Calculated properties

1. lanthanum aluminum gallium oxide (La$_{2}$AlGaO$_{6}$) (R-3): PBEsol average electron effective mass 1.85 m_0
2. Ga$_{2}$Al$_{4}$SbPAs$_{4}$ (C222): PBE+D3(BJ) average electron effective mass 0.15 m_0